Relaxed structures from a DFT study of the aqueous cleavage of the Zn-O bond of Zn(OH)(H2O)2-OGa(OH)2(H2O) (a cluster model of an oxide of In, Ga, Zn or Sn, such as IGZO or ITO) by HF with H3O⁺; 3 further explicit waters, its parts already together

They can include metastable forms and fragments. Learned potentials proposed many of the starting structures.

An intermediate (1 F, 1 Ga, 19 H, 11 O and 1 Zn atoms, charge +1, singlet), relaxed in B3LYP-D4 in a continuum of water:
33
pbc="F F F"
O -1.916 1.649 2.081
Ga -1.371 1.189 0.391
O -1.974 2.169 -1.049
O -1.954 -0.652 0.181
O 0.457 1.05 0.046
Zn 1 0.08 -1.748
O 1.624 -0.787 -3.633
O 2.709 1.396 -2.013
O -0.137 1.521 -2.848
F -0.515 -1.267 -1.722
O -1.022 -1.914 2.319
O 1.464 -0.871 1.824
O 2.334 -1.229 -0.698
O -1.872 -0.114 4.099
H -1.759 2.583 2.288
H -2.928 2.098 -1.199
H -1.675 -1.207 0.97
H -1.41 -1.006 -0.624
H 2.579 -0.721 -3.797
H 3.34 1.347 -1.276
H 2.449 2.33 -2.062
H -0.919 1.808 -2.295
H -0.509 1.144 -3.66
H 0.893 0.571 0.782
H -1.382 -1.369 3.073
H 1.413 -1.731 -3.72
H -1.224 -2.841 2.518
H 2.022 -0.873 2.615
H 0.626 -1.335 2.069
H 2.264 -2.148 -0.999
H 2.095 -1.24 0.265
H -1.923 0.593 3.4
H -2.779 -0.222 4.421

An intermediate (1 F, 1 Ga, 19 H, 11 O and 1 Zn atoms, charge +1, singlet), relaxed in B3LYP-D4 in a continuum of water:
33
pbc="F F F"
O 2.543 0.778 -1.813
Ga 0.818 0.561 -2.442
O -0.014 2.202 -2.301
O 0.475 -0.325 -4.002
O 0.052 -0.427 -0.912
Zn 0.213 0.697 1.229
O 0.048 2.586 0.303
O -1.899 0.773 1.322
O 2.28 0.62 0.819
F 0.217 -1.145 2.028
O -2.349 -1.355 -1.141
O -2.234 -1.919 1.536
O 1.354 -2.445 0.064
O 0.54 1.656 3.102
H 3.163 0.131 -2.181
H -0.897 2.218 -2.698
H 0.986 -1.145 -4.072
H -0.027 2.514 -0.698
H 0.837 3.127 0.461
H -2.274 -0.135 1.413
H -2.308 1.156 0.53
H 2.761 1.352 1.233
H 2.47 0.685 -0.165
H 0.585 -1.259 -0.673
H -0.905 -0.755 -1.046
H -1.293 -1.81 1.83
H -2.447 -1.73 -0.235
H -2.698 -2.412 2.228
H -2.377 -2.114 -1.744
H 0.943 -3.307 -0.1
H 0.995 -2.136 0.935
H -0.139 2.311 3.335
H 0.578 1.047 3.857

An intermediate (1 F, 1 Ga, 19 H, 11 O and 1 Zn atoms, charge +1, singlet), relaxed in B3LYP-D4 in a continuum of water:
33
pbc="F F F"
O -0.519 3.047 1.602
Ga -1.052 1.759 0.394
O -0.337 1.74 -1.34
O -2.276 0.437 0.851
O 0.466 0.376 0.872
Zn 0.544 -1.748 -0.289
O -1.44 -1.972 0.373
O 2.454 -1.11 -0.905
O 0.556 -3.599 -1.375
F 1.252 -2.594 1.358
O 0.592 -0.865 3.144
O 2.339 1.479 -1.563
O -2.63 3.089 -0.161
O -0.203 -0.797 -2.013
H 0.262 2.759 2.096
H -0.771 2.361 -1.943
H -3.194 0.671 0.652
H -1.833 -1.061 0.571
H -1.473 -2.462 1.209
H 2.477 -0.136 -1.133
H 3.118 -1.236 -0.209
H 0.964 -4.332 -0.885
H 1.348 0.763 0.736
H 1.027 -3.567 -2.223
H 0.843 -1.655 2.584
H 0.457 0.03 1.826
H -0.272 -1.079 3.529
H 1.368 1.676 -1.476
H 2.783 2.083 -0.95
H -2.35 4.014 -0.268
H -3.101 2.861 -0.98
H -0.307 0.188 -1.847
H -1.09 -1.119 -2.236

The products' complex (1 F, 1 Ga, 19 H, 11 O and 1 Zn atoms, charge +1, singlet), relaxed in B3LYP-D4 in a continuum of water:
33
pbc="F F F"
O -3.917 1.474 1.783
Ga -2.458 1.189 0.709
O -2.606 1.426 -1.124
O -2.028 -0.699 0.724
O -0.974 2.115 1.315
Zn 1.04 -0.102 -1.415
O 1.203 0.876 0.436
O 2.783 1.027 -2.066
O 1.274 -1.038 -3.367
F -0.54 -1.303 -1.121
O -0.837 -1.612 2.96
O 1.755 -1.289 2.049
O 2.37 -1.611 -0.597
O -0.21 1.394 -2.237
H -4.693 0.987 1.467
H -3.1 2.226 -1.357
H -1.624 -1.036 1.568
H -1.396 -0.975 -0.053
H 0.389 1.356 0.767
H 2.954 1.799 -1.503
H 2.717 1.38 -2.969
H 0.702 -1.817 -3.457
H 2.172 -1.36 -3.548
H -0.956 2.202 2.28
H -1.122 -2.504 3.219
H 1.435 0.229 1.14
H -1.016 -1.055 3.735
H 0.872 -1.487 2.441
H 2.392 -1.334 2.777
H 2.183 -2.488 -0.967
H 2.202 -1.689 0.372
H -1.128 1.434 -1.828
H 0.163 2.283 -2.134

The reactants' complex (1 F, 1 Ga, 19 H, 11 O and 1 Zn atoms, charge +1, singlet), relaxed in B3LYP-D4 in a continuum of water:
33
pbc="F F F"
O -0.556 -1.855 -1.85
Ga 0.319 -2.203 -0.252
O 0.246 -3.897 0.431
O 2.182 -1.755 -0.594
O -0.288 -0.921 0.945
Zn -1.024 0.968 0.424
O -2.819 0.719 1.625
O 0.651 1.494 -0.737
O -0.182 1.872 2.165
F 2.849 0.402 0.249
O -1.838 2.926 -0.066
O 0.535 0.259 -3.16
O -2.159 0.148 -1.178
O 1.775 0.111 2.599
H -0.86 -2.649 -2.316
H 0.468 -4.567 -0.234
H 2.816 -2.434 -0.309
H 2.513 -0.813 -0.223
H -3.284 -0.115 1.451
H 1.492 1.145 -0.343
H 0.619 1.098 -1.647
H 0.15 2.767 1.991
H 0.604 1.341 2.461
H 0.353 -0.798 1.673
H -1.523 3.269 -0.918
H -2.637 0.714 2.579
H -2.807 2.954 -0.121
H 1.418 0.062 -3.509
H 0.198 -0.599 -2.8
H -1.671 -0.64 -1.545
H -2.253 0.769 -1.916
H 2.384 -0.002 3.343
H 2.327 0.231 1.78

An intermediate (1 F, 1 Ga, 19 H, 11 O and 1 Zn atoms, charge +1, singlet), relaxed in B3LYP-D4 in a continuum of water:
33
pbc="F F F"
O -2.24 3.592 -0.117
Ga -1.616 1.866 -0.267
O -1.321 1.471 -2.061
O -2.705 0.556 0.521
O -0.006 1.545 0.667
Zn 0.576 -0.302 1.316
O 2.523 0.328 1.444
O -1.188 -0.587 2.321
O 0.367 -1.433 -0.383
F 1.324 -1.978 2.476
O 1.579 -3.567 0.751
O 2.532 1.862 -0.715
O 1.017 0.278 -2.326
O -2.232 -1.804 -0.696
H -2.402 3.834 0.807
H -1.49 2.232 -2.636
H -3.62 0.841 0.665
H 3.18 -0.386 1.473
H 2.734 0.891 0.647
H -1.899 -0.131 1.772
H -1.217 -0.186 3.204
H 0.669 -0.891 -1.166
H -0.607 -1.623 -0.549
H 0.744 2 0.243
H 1.151 -3.009 0.053
H 1.457 -2.775 1.751
H 1.017 -4.353 0.859
H 2.118 1.322 -1.434
H 3.257 2.361 -1.12
H 1.193 -0.003 -3.237
H 0.134 0.758 -2.335
H -2.505 -1.769 -1.626
H -2.526 -0.94 -0.302

An intermediate (1 F, 1 Ga, 19 H, 11 O and 1 Zn atoms, charge +1, singlet), relaxed in B3LYP-D4 in a continuum of water:
33
pbc="F F F"
O 2.545 -0.035 -1.749
Ga 0.715 0.098 -2.049
O 0.188 1.873 -1.752
O 0.21 -0.649 -3.649
O -0.049 -0.749 -0.53
Zn 0.501 -0.076 1.395
O 0.316 1.978 0.895
O -1.504 -0.116 2.08
O 2.534 -0.164 0.875
F 0.686 -2.167 2.091
O -2.75 -0.244 -0.302
O -2.513 2.031 -1.714
O 0.584 -3.23 -0.013
O 1.115 0.457 3.377
H 2.95 -0.788 -2.205
H -1.521 2.049 -1.757
H -0.703 -0.417 -3.876
H -0.499 2.372 1.243
H 0.263 2.072 -0.1
H -1.703 -0.882 2.64
H -2.116 -0.179 1.302
H 3.046 0.577 1.234
H 2.658 -0.132 -0.124
H 0.345 -2.359 -0.456
H -1.034 -0.71 -0.565
H 0.651 2.52 -2.304
H -3.514 -0.772 -0.578
H -2.763 2.831 -1.227
H -2.78 0.607 -0.818
H 1.461 -3.479 -0.348
H 0.682 -2.743 1.179
H 0.375 0.661 3.972
H 1.625 -0.233 3.832
